DFT results

crystal	symmetry	system	method	remark	result
Hg2ZnIn6P7S2	Imm2	-	r2SCAN+rVV10	-	shear modulus 21 GPa; Young's modulus 58 GPa
Pd6ZrO8	Fm-3m	-	r²SCAN	-	net moment 0.00 μB per atom
MgAs₂	I4₁22	(110) surface plane	r²SCAN	perhaps lowered by a distortion	surface energy 0.94 J/m²
(Se4S2)(Se6)2	P-1	-	strained cells' levels (r2SCAN, without spin-orbit coupling)	-	holes' deformation potential 1.1 eV